First-principles data

Sc₆Ru₅Sn [#71] by r²SCAN → V/N 17.1 Å^3/atom
RbGdSiSe₄ [#4] by r2SCAN+rVV10 → V/N 28.7 Å^3/atom
Sr4Pt3Bi8 [P-4m2] by r2SCAN+rVV10 → V/N 29.8 Å^3/atom
Na3Pu2SbTe6 [C2/m] by r2SCAN+rVV10 → V/N 32.1 Å^3/atom